Relaxed structures from a DFT study of interstitial O near the interface of orthorhombic Hf0.5Zr0.5O2(100) on amorphous SiO2

They can include metastable forms and reference structures, such as a clean host or a free molecule. Learned potentials proposed many of the starting structures, and made any amorphous part.

A periodic cell (Hf25O175Si37Zr25, charge +1, net moment 1 μB), relaxed in r2SCAN:
262
Lattice="11.3069 0 0 0.0483 11.343 0 0 0 25.8547" pbc="T T T"
O 8.835 5.775 0.02
O 6.654 1.042 0.143
O 2.893 6.038 0.104
O 11.243 10.135 0.058
O 4.936 7.646 0.207
O 0.159 6.403 0.309
O 7.258 8.8 0.269
O 9.21 1.77 0.373
O 4.816 4.114 0.408
O 2.464 10.913 0.36
Zr 2.364 1.799 0.935
Zr 9.077 4.016 1.075
Hf 3.559 9.293 1.068
Hf 1.42 5.037 1.246
Zr 11.319 8.443 1.184
Hf 5.851 2.758 1.348
Zr 4.662 5.855 1.276
Zr 6.814 10.685 1.263
Hf 10.446 0.502 1.417
Hf 8.238 7.341 1.397
O 10.973 3.84 1.713
O 4.198 1.572 1.781
O 6.616 6.127 1.789
O 1.886 8.329 1.837
O 8.772 10.668 1.759
O 5.32 10.035 2.404
O 0.891 1.04 2.453
O 2.005 3.332 2.505
O 7.629 3.286 2.451
O 3.079 5.518 2.543
O 9.914 7.856 2.543
O 8.851 5.576 2.642
O 6.445 0.994 2.74
O 4.181 7.836 2.662
O 11.037 10.139 2.665
O 9.772 1.654 3.048
O 5.243 4.057 2.988
O 0.707 6.172 2.981
O 7.495 8.571 2.98
O 2.991 10.652 2.999
Zr 4.568 0.469 3.618
Zr 0.214 2.811 3.61
Zr 7.038 5.093 3.681
Zr 2.443 7.345 3.681
Zr 9.257 9.645 3.718
Hf 7.923 1.778 4.029
Hf 3.431 4.036 4.037
Hf 10.281 6.278 4.044
Hf 5.661 8.566 3.972
Hf 1.233 10.858 3.98
O 3.51 1.972 4.465
O 10.329 4.213 4.495
O 5.807 6.506 4.456
O 1.25 8.78 4.487
O 8.093 11.069 4.504
O 0.493 1.27 5.021
O 5.06 10.317 5.031
O 7.281 3.531 5.061
O 2.776 5.784 5.08
O 9.569 8.059 5.057
O 1.671 3.532 5.241
O 8.468 5.796 5.248
O 6.19 1.269 5.342
O 3.936 8.067 5.262
O 10.717 10.361 5.26
O 9.165 1.99 5.735
O 4.68 4.226 5.716
O 0.196 6.505 5.718
O 6.961 8.787 5.669
O 2.476 11.07 5.689
Zr 2.3 1.786 6.303
Zr 9.095 4.053 6.325
Zr 4.574 6.328 6.305
Zr 0.068 8.616 6.293
Zr 6.85 10.866 6.304
Hf 10.358 0.615 6.623
Hf 8.118 7.406 6.614
Hf 3.646 9.674 6.626
Hf 5.85 2.853 6.683
Hf 1.357 5.112 6.666
O 6.427 6.21 7.102
O 1.925 8.545 7.116
O 4.131 1.717 7.188
O 10.945 3.964 7.159
O 8.681 10.815 7.161
O 0.822 1.112 7.604
O 9.892 7.938 7.644
O 7.619 3.416 7.726
O 3.137 5.647 7.682
O 5.402 10.222 7.67
O 11.032 10.206 7.832
O 1.986 3.381 7.948
O 8.773 5.675 7.859
O 4.277 7.968 7.86
O 6.522 1.147 7.992
O 0.75 6.251 8.344
O 7.508 8.55 8.322
O 9.757 1.747 8.411
O 5.23 3.94 8.425
O 3.055 10.806 8.369
Zr 6.938 5.209 8.938
Zr 2.503 7.425 8.893
Zr 9.207 9.733 8.907
Zr 4.745 0.632 8.992
Zr 0.17 2.881 8.974
Hf 10.21 6.415 9.196
Hf 1.213 10.826 9.162
Hf 5.697 8.701 9.307
Hf 7.929 1.921 9.374
Hf 3.418 4.027 9.373
O 1.204 8.767 9.642
O 5.693 6.604 9.68
O 10.301 4.354 9.822
O 3.518 1.963 9.992
O 8.271 11.272 9.958
O 0.609 1.213 10.131
O 9.606 8.154 10.236
O 2.725 5.821 10.262
O 5.139 10.456 10.281
O 7.296 3.701 10.427
O 8.408 5.98 10.415
O 10.707 10.383 10.371
O 3.889 8.2 10.537
O 1.598 3.544 10.641
O 6.182 1.452 10.654
O 7.03 8.957 10.933
O 11.312 6.55 11.024
O 9.17 2.209 11.147
O 4.658 4.296 11.061
O 2.256 10.843 11.126
Zr 2.175 1.557 11.543
Zr 9.038 4.288 11.518
Zr 4.452 6.406 11.464
Zr 0.145 8.672 11.46
Hf 10.023 0.426 11.686
Zr 6.746 10.963 11.712
Hf 8.246 7.572 11.849
Hf 1.235 5.277 11.877
Hf 5.902 3.051 12.149
O 6.386 6.405 12.158
O 1.846 8.232 12.284
Hf 3.369 9.519 12.32
O 10.868 4.008 12.522
O 0.275 1.5 12.645
O 8.483 11.121 12.592
O 3.01 5.826 12.856
O 9.897 8.21 12.892
O 11.004 10.346 12.948
O 3.487 1.005 12.974
O 8.781 5.831 13.007
O 5.176 10.4 13.118
O 6.096 1.279 13.175
O 7.452 3.834 13.247
O 4.617 7.776 13.181
O 1.896 3.302 13.284
Si 0.282 2.898 13.439
O 7.292 8.327 13.525
O 4.534 3.442 13.599
Si 6.109 7.275 13.575
Si 4.797 0.515 13.817
O 0.798 5.879 13.79
Si 10.35 9.307 14.028
Si 7.812 5.184 14.166
O 2.703 9.887 14.166
Si 2.275 6.149 14.348
Si 3.161 3.531 14.41
O 6.486 6.06 14.621
O 0.316 8.736 14.827
O 11.032 2.74 14.894
O 9.218 9.649 15.126
O 2.885 4.91 15.199
O 2.545 7.473 15.207
Si 1.883 8.96 15.192
O 4.74 0.677 15.44
O 2.848 2.364 15.489
O 8.692 5.012 15.502
O 0.366 0.344 15.97
Si 11.066 1.815 16.222
Si 4.084 1.845 16.395
O 9.523 7.396 16.44
O 5.052 3.159 16.538
O 9.514 1.621 16.628
Si 9.235 8.99 16.625
Si 9.409 5.812 16.732
O 1.802 9.602 16.695
O 10.806 5.059 17.055
Si 0.565 10.55 17.143
O 0.552 2.684 17.333
O 7.482 3.104 17.359
O 7.817 9.201 17.421
O 10.474 9.73 17.387
Si 6.015 3.617 17.758
O 3.644 1.439 17.907
Si 8.699 2.212 17.89
Si 11.086 3.866 18.132
O 6.072 5.205 18.111
O 8.622 5.615 18.113
O 0.821 0.063 18.487
O 8.089 0.975 18.716
O 9.739 3.149 18.723
Si 7.128 8.967 18.895
Si 7.307 5.85 18.983
O 5.508 2.824 19.072
O 5.528 9.186 19.179
O 0.666 4.416 19.339
O 7.291 7.42 19.285
Si 4.208 1.912 19.375
O 1.382 6.989 19.621
O 7.895 9.96 19.917
Si 8.48 0.096 20.009
O 0.561 9.424 20.005
Si 0.342 11.009 19.964
O 10.06 0.005 20.14
O 4.676 0.607 20.178
Si 1.176 5.549 20.337
O 3.142 8.886 20.311
O 3.237 2.717 20.419
O 7.408 5.079 20.393
Si 1.63 8.341 20.483
Si 4.736 8.906 20.584
O 2.611 5.17 20.951
O 1.062 0.45 21.133
O 7.957 0.884 21.295
O 5.043 4.359 21.296
O 5.193 7.526 21.317
Si 3.51 3.954 21.469
O 0.155 5.743 21.588
Si 6.567 4.638 21.694
O 5.098 10.012 21.72
Si 4.686 0.234 21.757
O 1.239 8.079 22.039
O 7.254 3.302 22.269
Si 7.241 1.705 22.445
O 3.274 0.474 22.451
Si 1.691 0.668 22.587
O 5.734 1.144 22.585
O 6.511 5.826 22.805
Si 0.5 6.821 22.752
Si 5.473 7.072 22.847
O 3.254 3.743 23.066
O 1.329 2.128 23.198
O 4.095 6.73 23.612
O 10.478 7.149 23.621
O 6.188 8.245 23.737
O 1.225 10.893 23.663
O 8.084 1.419 23.805
O 1.593 6.301 23.812
Si 2.404 2.911 24.169
O 10.491 4.853 24.29
Si 2.827 6.983 24.609
O 10.108 3.772 24.919
O 3.248 1.8 24.982
Si 10.153 6.51 25.102
O 2.63 8.492 25.162
Si 5.888 8.67 25.244
Si 7.88 1.882 25.308
Si 1.14 11.018 25.252
O 1.764 3.624 25.554
O 5.208 10.089 25.64
O 7.379 3.373 25.702
O 0.538 1.132 25.779
O 9.676 7.971 25.833

A periodic cell (Hf25O175Si37Zr25, charge +1, net moment 1 μB), relaxed in r2SCAN:
262
Lattice="11.3069 0 0 0.0483 11.343 0 0 0 25.8547" pbc="T T T"
O 11.267 10.195 0.078
O 6.661 1.001 0.167
O 2.876 6.072 0.15
O 4.912 7.662 0.206
O 9.22 1.789 0.318
O 0.125 6.478 0.329
O 7.247 8.803 0.258
O 4.81 4.132 0.439
O 2.483 10.943 0.364
Zr 9.165 4.021 0.786
Zr 2.401 1.831 0.94
Hf 3.578 9.332 1.086
Zr 0.056 8.533 1.241
Hf 1.408 5.049 1.268
Zr 4.663 5.872 1.291
Zr 6.84 10.668 1.286
Hf 10.467 0.544 1.417
Hf 5.887 2.779 1.369
Hf 8.233 7.388 1.436
O 10.967 3.83 1.744
O 4.219 1.59 1.795
O 6.617 6.192 1.791
O 8.803 10.695 1.758
O 1.911 8.366 1.864
O 0.923 1.067 2.45
O 7.709 3.323 2.401
O 5.327 10.053 2.416
O 2.016 3.363 2.507
O 9.934 7.907 2.55
O 3.086 5.533 2.56
O 8.878 5.639 2.583
O 6.468 1.023 2.747
O 4.193 7.853 2.673
O 11.066 10.182 2.674
O 5.281 4.079 2.997
O 0.717 6.2 2.972
O 7.504 8.633 2.967
O 3.012 10.675 3.001
O 9.799 1.634 3.062
Zr 4.595 0.495 3.628
Zr 0.216 2.837 3.605
Zr 7.099 5.103 3.635
Zr 2.462 7.361 3.699
Zr 9.284 9.69 3.734
Hf 7.951 1.819 4.005
Hf 3.453 4.052 4.041
Hf 10.284 6.298 4.027
Hf 5.671 8.573 3.985
Hf 1.264 10.894 3.99
O 3.521 1.991 4.466
O 10.337 4.24 4.495
O 5.843 6.518 4.453
O 1.27 8.808 4.49
O 8.105 11.099 4.504
O 0.511 1.292 5.026
O 7.301 3.555 5.045
O 5.074 10.331 5.037
O 2.796 5.8 5.085
O 9.581 8.084 5.053
O 1.686 3.556 5.239
O 8.488 5.819 5.232
O 6.199 1.292 5.335
O 3.955 8.079 5.268
O 10.733 10.383 5.263
O 9.181 2.014 5.732
O 4.691 4.239 5.723
O 0.215 6.529 5.706
O 6.981 8.809 5.667
O 2.498 11.093 5.695
Zr 2.312 1.811 6.306
Zr 9.11 4.075 6.319
Zr 4.598 6.336 6.303
Zr 0.084 8.631 6.291
Zr 6.865 10.893 6.3
Hf 10.371 0.638 6.623
Hf 8.133 7.423 6.609
Hf 3.664 9.692 6.632
Hf 5.868 2.869 6.678
Hf 1.369 5.133 6.663
O 6.447 6.227 7.104
O 1.94 8.564 7.119
O 4.147 1.735 7.19
O 10.959 3.981 7.157
O 8.694 10.832 7.161
O 0.837 1.128 7.603
O 9.906 7.954 7.641
O 7.633 3.433 7.721
O 3.152 5.664 7.682
O 5.421 10.239 7.67
O 11.044 10.222 7.832
O 2 3.397 7.946
O 8.789 5.691 7.854
O 4.292 7.984 7.862
O 6.54 1.163 7.987
O 0.761 6.267 8.342
O 7.523 8.564 8.322
O 9.771 1.762 8.411
O 5.245 3.957 8.424
O 3.071 10.819 8.373
Zr 6.952 5.224 8.937
Zr 2.517 7.44 8.893
Zr 9.222 9.747 8.905
Zr 4.76 0.648 8.989
Zr 0.185 2.896 8.972
Hf 10.222 6.429 9.196
Hf 1.226 10.834 9.161
Hf 5.711 8.714 9.306
Hf 7.943 1.934 9.372
Hf 3.433 4.043 9.369
O 1.213 8.775 9.645
O 5.705 6.617 9.68
O 10.312 4.366 9.823
O 3.533 1.977 9.993
O 8.289 11.286 9.963
O 0.628 1.224 10.122
O 9.615 8.167 10.237
O 2.735 5.834 10.261
O 5.153 10.47 10.277
O 7.308 3.712 10.424
O 8.419 5.991 10.415
O 10.721 10.394 10.374
O 3.9 8.214 10.54
O 6.195 1.464 10.649
O 1.608 3.556 10.638
O 7.039 8.967 10.937
O 11.321 6.561 11.025
O 9.179 2.219 11.149
O 4.669 4.31 11.06
O 2.263 10.85 11.128
Zr 2.185 1.565 11.537
Zr 9.047 4.298 11.518
Zr 4.46 6.42 11.464
Zr 0.152 8.682 11.464
Hf 10.021 0.43 11.687
Zr 6.751 10.973 11.711
Hf 1.242 5.283 11.874
Hf 8.253 7.58 11.85
Hf 5.91 3.061 12.142
O 6.394 6.412 12.16
O 1.852 8.242 12.289
Hf 3.373 9.53 12.328
O 10.874 4.013 12.524
O 0.283 1.502 12.632
O 8.483 11.132 12.6
O 3.018 5.83 12.853
O 9.903 8.212 12.894
O 3.488 1.002 12.974
O 8.787 5.835 13.012
O 10.997 10.352 12.961
O 5.185 10.406 13.121
O 6.098 1.287 13.169
O 7.456 3.84 13.246
O 4.623 7.782 13.185
O 1.899 3.305 13.279
Si 0.286 2.896 13.433
O 7.299 8.332 13.528
O 4.536 3.442 13.593
Si 6.116 7.281 13.577
Si 4.803 0.522 13.815
O 0.804 5.881 13.789
Si 10.349 9.306 14.038
Si 7.816 5.186 14.168
O 2.707 9.89 14.177
Si 2.282 6.15 14.345
Si 3.164 3.533 14.404
O 6.492 6.065 14.623
O 0.318 8.732 14.83
O 11.031 2.712 14.884
O 9.216 9.629 15.143
O 2.891 4.91 15.195
O 2.552 7.472 15.207
Si 1.885 8.956 15.195
O 4.749 0.689 15.438
O 2.844 2.363 15.479
O 8.688 5.002 15.508
O 0.347 0.308 15.981
Si 11.047 1.782 16.208
Si 4.077 1.85 16.389
O 5.031 3.173 16.549
O 9.516 7.374 16.458
O 9.49 1.599 16.6
Si 9.223 8.966 16.641
Si 9.4 5.79 16.748
O 1.799 9.582 16.706
O 10.795 5.028 17.069
Si 0.557 10.519 17.158
O 0.532 2.641 17.325
O 7.469 3.098 17.336
O 7.799 9.173 17.437
O 10.466 9.698 17.406
Si 6.009 3.606 17.766
O 3.629 1.433 17.893
Si 8.673 2.186 17.863
Si 11.068 3.819 18.129
O 8.616 5.592 18.131
O 6.07 5.184 18.157
O 0.824 0.016 18.51
O 8.045 0.95 18.679
O 9.716 3.106 18.711
Si 7.083 8.94 18.903
Si 7.312 5.83 19.018
O 5.518 2.781 19.068
O 5.47 9.11 19.178
O 0.658 4.337 19.343
O 7.295 7.403 19.312
Si 4.206 1.885 19.361
O 1.24 6.934 19.662
O 7.803 9.968 19.924
Si 8.433 0.086 19.982
Si 0.306 10.995 19.981
O 4.653 0.559 20.143
O 0.537 9.415 20.09
O 10.06 11.3 20.084
Si 1.153 5.467 20.347
O 3.249 2.695 20.414
O 7.433 5.073 20.436
O 3.079 8.748 20.356
Si 1.546 8.269 20.536
Si 4.68 8.832 20.587
O 2.627 5.157 20.903
O 0.969 0.488 21.151
O 7.957 0.907 21.266
O 5.05 4.364 21.26
O 5.188 7.477 21.33
Si 3.524 3.945 21.447
Si 4.644 0.195 21.724
Si 6.561 4.625 21.717
O 0.18 5.551 21.653
O 5.012 9.963 21.707
O 1.113 7.966 22.078
O 7.206 3.273 22.299
O 3.232 0.481 22.399
Si 7.207 1.673 22.433
O 5.71 1.085 22.545
Si 1.658 0.699 22.58
O 6.479 5.795 22.846
Si 0.479 6.656 22.793
Si 5.452 7.052 22.87
O 3.271 3.75 23.048
O 1.332 2.162 23.206
O 4.061 6.74 23.629
O 10.398 6.849 23.629
O 6.17 8.238 23.738
O 1.216 10.925 23.669
O 8.031 1.356 23.798
O 1.581 6.253 23.88
Si 2.433 2.924 24.169
O 9.512 3.761 24.457
Si 2.809 6.998 24.645
O 10.632 4.236 24.949
O 3.268 1.796 24.965
Si 10.121 6.727 25.198
O 2.592 8.509 25.176
Si 5.871 8.678 25.244
Si 7.845 1.85 25.293
Si 1.162 11.068 25.258
O 1.834 3.642 25.573
O 5.199 10.097 25.646
O 7.295 3.327 25.69
O 0.562 1.184 25.779
O 8.825 5.894 25.776
O 9.685 8.155 25.841

A periodic cell (Hf25O175Si37Zr25, charge +1, net moment 1 μB), relaxed in r2SCAN:
262
Lattice="11.3069 0 0 0.0483 11.343 0 0 0 25.8547" pbc="T T T"
O 2.833 6.042 0.032
O 0.269 9.879 0.047
O 6.713 1.108 0.141
O 9.718 7.938 0.113
O 0.392 6.721 0.203
O 4.742 7.786 0.223
O 2.6 10.795 0.245
O 7.194 8.801 0.279
O 9.222 1.987 0.426
O 4.808 4.159 0.421
Zr 2.503 1.671 0.914
Hf 1.1 4.903 0.865
Zr 9.092 4.147 0.966
Zr 4.573 5.917 1.246
Zr 6.858 10.749 1.249
Hf 10.452 0.473 1.341
Hf 5.901 2.841 1.344
Hf 8.198 7.388 1.41
Zr 0.075 8.351 1.384
Hf 3.74 9.492 1.407
O 8.798 10.66 1.657
O 4.273 1.573 1.769
O 6.532 6.192 1.823
O 2.05 8.454 1.826
O 10.923 3.794 1.854
O 0.941 0.997 2.31
O 2.031 3.326 2.422
O 7.672 3.342 2.437
O 5.412 10.121 2.506
O 3.11 5.576 2.576
O 8.855 5.614 2.593
O 9.833 7.904 2.64
O 6.514 1.058 2.72
O 11.023 10.182 2.676
O 0.651 6.379 2.844
O 4.258 7.888 2.754
O 9.813 1.567 3.032
O 5.268 4.022 3.016
O 7.489 8.635 3.013
O 3.07 10.752 2.995
Zr 0.258 2.815 3.564
Zr 4.713 0.566 3.71
Zr 7.041 5.112 3.656
Zr 2.464 7.329 3.657
Zr 9.268 9.672 3.751
Hf 8 1.824 3.994
Hf 3.411 4.068 3.982
Hf 10.288 6.303 4.037
Hf 1.255 10.873 3.958
Hf 5.724 8.576 4.059
O 3.517 1.989 4.44
O 10.375 4.236 4.488
O 5.856 6.527 4.513
O 1.273 8.808 4.458
O 8.083 11.105 4.499
O 0.537 1.256 4.968
O 7.317 3.553 5.055
O 2.774 5.798 5.086
O 9.582 8.092 5.102
O 5.078 10.348 5.071
O 1.683 3.54 5.215
O 8.492 5.819 5.236
O 6.182 1.305 5.304
O 3.959 8.073 5.307
O 10.743 10.377 5.261
O 9.205 2.01 5.721
O 4.684 4.242 5.702
O 0.227 6.526 5.689
O 6.999 8.825 5.723
O 2.492 11.069 5.682
Zr 2.324 1.793 6.28
Zr 9.12 4.077 6.307
Zr 4.591 6.326 6.314
Zr 0.093 8.63 6.287
Zr 6.873 10.913 6.322
Hf 10.381 0.625 6.613
Hf 8.15 7.414 6.634
Hf 3.664 9.684 6.64
Hf 5.864 2.894 6.666
Hf 1.375 5.119 6.656
O 6.447 6.226 7.122
O 1.939 8.56 7.126
O 4.158 1.723 7.167
O 10.965 3.974 7.154
O 8.706 10.827 7.162
O 0.838 1.127 7.572
O 7.641 3.433 7.718
O 3.149 5.652 7.689
O 9.927 7.947 7.661
O 5.432 10.231 7.682
O 11.052 10.218 7.829
O 2.009 3.385 7.934
O 8.8 5.687 7.859
O 4.288 7.98 7.886
O 6.553 1.159 7.963
O 0.764 6.253 8.336
O 7.539 8.55 8.349
O 9.779 1.753 8.406
O 5.246 3.95 8.415
O 3.077 10.825 8.371
Zr 6.958 5.221 8.94
Zr 2.516 7.429 8.899
Zr 9.237 9.736 8.91
Zr 4.772 0.645 8.98
Zr 0.192 2.888 8.959
Hf 10.233 6.423 9.205
Hf 1.235 10.822 9.155
Hf 5.715 8.706 9.313
Hf 7.953 1.933 9.363
Hf 3.432 4.037 9.367
O 1.214 8.766 9.649
O 5.709 6.608 9.69
O 10.32 4.355 9.824
O 3.543 1.969 9.988
O 8.294 11.278 9.962
O 0.652 1.217 10.097
O 2.738 5.826 10.265
O 9.622 8.162 10.252
O 5.157 10.468 10.273
O 7.315 3.705 10.422
O 8.427 5.983 10.42
O 10.729 10.389 10.374
O 6.2 1.461 10.626
O 1.618 3.546 10.636
O 3.906 8.208 10.553
O 11.331 6.552 11.029
O 7.035 8.957 10.954
O 9.181 2.208 11.144
O 4.675 4.301 11.052
O 2.263 10.834 11.125
Zr 2.194 1.549 11.528
Zr 9.053 4.288 11.519
Zr 4.465 6.411 11.468
Zr 0.158 8.677 11.472
Hf 10.015 0.416 11.685
Zr 6.757 10.966 11.698
Hf 1.246 5.269 11.875
Hf 8.256 7.57 11.861
Hf 5.915 3.054 12.13
O 6.398 6.398 12.165
O 1.858 8.23 12.294
Hf 3.379 9.521 12.33
O 10.88 3.996 12.521
O 0.29 1.484 12.607
O 8.485 11.114 12.601
O 3.023 5.808 12.855
O 9.91 8.198 12.902
O 3.493 0.969 12.969
O 8.792 5.82 13.018
O 11 10.341 12.963
O 6.104 1.274 13.143
O 5.201 10.386 13.114
O 7.459 3.824 13.245
O 4.627 7.765 13.193
O 1.9 3.274 13.289
Si 0.286 2.869 13.422
O 7.307 8.306 13.546
O 4.535 3.416 13.582
Si 6.118 7.262 13.585
Si 4.818 0.504 13.801
O 0.81 5.859 13.791
Si 10.356 9.294 14.042
Si 7.816 5.17 14.171
O 2.719 9.868 14.184
Si 2.288 6.123 14.347
Si 3.169 3.504 14.406
O 6.486 6.039 14.626
O 0.326 8.717 14.831
O 10.998 2.657 14.858
O 9.222 9.625 15.144
O 2.895 4.881 15.197
O 2.558 7.445 15.208
Si 1.895 8.93 15.195
O 4.788 0.673 15.422
O 2.87 2.333 15.487
O 8.682 4.994 15.517
O 0.358 0.271 15.973
Si 11.04 1.738 16.189
Si 4.121 1.83 16.379
O 5.057 3.167 16.528
O 9.501 7.369 16.461
O 9.492 1.543 16.609
Si 9.222 8.964 16.643
O 1.812 9.549 16.709
Si 9.404 5.782 16.75
O 10.804 5.018 17.044
Si 0.57 10.488 17.155
O 0.536 2.616 17.281
O 7.495 3.09 17.309
O 7.802 9.196 17.441
O 10.474 9.679 17.405
Si 6.04 3.62 17.734
O 3.715 1.386 17.889
Si 8.684 2.171 17.858
Si 11.085 3.797 18.088
O 6.106 5.201 18.115
O 8.649 5.587 18.153
O 0.894 11.32 18.51
O 8.048 0.966 18.71
O 9.735 3.095 18.687
Si 7.078 8.956 18.902
Si 7.326 5.844 19.011
O 5.556 2.821 19.051
O 5.455 9.099 19.167
Si 4.284 1.873 19.346
O 0.695 4.293 19.293
O 7.308 7.418 19.296
O 1.296 6.876 19.649
O 7.777 9.991 19.935
Si 8.454 0.088 19.999
O 0.516 9.326 20.03
Si 0.319 10.914 19.968
O 10.08 11.259 20.069
O 4.814 0.593 20.157
Si 1.121 5.417 20.332
O 3.277 2.658 20.365
O 7.407 5.099 20.438
O 3.063 8.735 20.413
Si 1.532 8.211 20.539
Si 4.676 8.819 20.582
O 2.548 5.074 20.978
O 1.018 0.326 21.167
O 5.019 4.383 21.243
O 8.046 0.923 21.301
O 5.2 7.469 21.32
Si 3.515 3.885 21.426
O 0.049 5.529 21.555
Si 4.75 0.185 21.724
Si 6.529 4.641 21.71
O 5.052 9.944 21.691
O 1.032 7.899 22.063
O 7.179 3.283 22.276
O 3.324 0.488 22.356
Si 7.279 1.691 22.458
Si 1.739 0.514 22.583
O 5.819 1.013 22.608
Si 0.353 6.581 22.75
O 6.439 5.797 22.858
Si 5.422 7.06 22.869
O 3.3 3.602 23.016
O 1.364 1.953 23.226
O 4 6.753 23.572
O 1.435 10.648 23.602
O 1.53 6.069 23.732
O 10.345 6.783 23.664
O 8.148 1.486 23.82
O 6.079 8.255 23.778
Si 2.489 2.742 24.115
Si 2.687 6.893 24.508
O 2.335 8.487 24.808
O 10.739 0.643 24.938
O 3.371 1.69 24.958
Si 1.647 9.969 25.034
Si 7.917 1.975 25.313
Si 10.169 6.431 25.255
Si 5.805 8.717 25.284
O 1.84 3.461 25.485
O 10.653 4.769 25.489
O 0.367 1.261 25.648
O 7.373 3.465 25.652
O 5.228 10.179 25.721
O 8.613 5.897 25.8
